Computed values

Compound	Space group	Functional	Result
As4S5	P21	r²SCAN+D3(BJ)	average distance from the As site to its first coordination shell 2.370 Å
Sr$_2$YScAg$_4$Zn$_2$	C222	GGA-PBEsol	lowest q = 0 optical phonon frequency ν$_{opt}$ (minus sign if imaginary) 26.60 cm-1